Calculated properties

Task: estimate the r2SCAN result for In2Al4P3Sb3 (P3m1) (-1% biaxial strain in the (0001) plane) (remark: doubtful: the gap is so narrow that the bands may be crossed or inverted).
Answer: theoretical smallest direct gap 0.029 eV

Q: What does SOGGA11 give for N$_{2}$TeZr$_{2}$ (Immm) (+1% (001) biaxial strain)?
A: The volume is 19.6 Å³/atom.

Task: estimate the r2SCAN result for AuBiPb (P3m1) (+1% (0001) biaxial strain).
Answer: lattice constant a 4.526 Å, lattice constant c 5.039 Å, density 11.39 g/cm³, mean distance to the nearest neighbour 2.869 Å, shortest distance from Au to its first shell of neighbours 2.832 Å and longest distance from Au to its first shell of neighbours 2.944 Å

Task: estimate the r2SCAN+D3(BJ) result for ordered ZrS$_{1.25}$Se$_{0.5}$Te$_{0.25}$ (P3m1) (pressurized to 2 GPa) (remark: doubtful: the average over energy may be far from the value at the Fermi level itself, and can even change the other way).
Answer: density of states within about 0.4 eV of the Fermi level 0.378 states/eV per atom

Task: estimate the PBEsol result for Y2Ru6Al3B (P-6m2).
Answer: density of states within about 0.4 eV of the Fermi level 1.050 states/eV per atom

Q: What does SevenNet-0 (machine-learned potential) give for Pd3CuIn2 (P3m1)?
A: The shear modulus (Hill average) is 16.00 GPa, the Young's modulus (Hill average) is 45.40 GPa, the elastic constant C11 is 92.07 GPa, the elastic constant C12 is 80.98 GPa, the elastic constant C13 is 98.17 GPa and the elastic constant C33 is 182.4 GPa.

Q: What does PBEsol give for β-lithium orthotantalate (pressurized to 5 GPa)?
A: The electron effective mass is 1.42 m_e.

Q: What does PBEsol give for FeGa$_{3}$Ir$_{2}$ (P4/mmm)?
A: The elastic constant C33 is 359.3 GPa, the elastic constant C44 is 99.95 GPa, the Poisson's ratio (Hill average) is 0.312, the longitudinal speed of sound in a polycrystal is 5.133 km/s, the transverse speed of sound in a polycrystal is 2.681 km/s and the elastic Debye temperature is 379.8 K.

Task: estimate the HSE06 result for ordered InP$_{0.875}$As$_{0.125}$ (Fmm2).
Answer: theoretical smallest direct gap 1.237 eV

Task: estimate the PBEsol result for Ge$_{5}$Sr$_{2}$Zn$_{3}$ (P$\bar{4}$m2) (remark: doubtful).
Answer: density of states within about 0.2 eV of the Fermi level 0.338 states/eV per atom

Q: What does PBEsol give for AgAuCs$_{2}$P$_{2}$Rb$_{2}$ (C2)?
A: The electron effective mass is 0.43 m_e.

Task: estimate the r2SCAN result for BeCl$_{6}$GeKNa (R3).
Answer: electron effective mass 1.53 m_e

Q: What does PBEsol give for Co$_{2}$CrGe (P4/mmm) (pressurized to 4 GPa)?
A: The magnetic moment is 1.00 μB/atom.

Task: estimate the SOGGA result for Mo2Ta2S5Te3 (P3m1) (remark: doubtful: it includes the strain energy of another functional's geometry).
Answer: formation energy -0.74 eV/atom

Task: estimate the PBEsol result for Fe$_{2}$Ni$_{3}$Pt$_{5}$ (C2/m) (+1% [010] uniaxial strain).
Answer: lattice constant a 8.389 Å, lattice constant b 3.705 Å, lattice constant c 8.457 Å, density 15.96 g/cm³, mean distance to the nearest neighbour 2.603 Å and shortest distance from Ni to its first shell of neighbours 2.596 Å

Task: estimate the r2SCAN result for YSc4Pt5 (P4/mmm).
Answer: volume 18.4 Å³/atom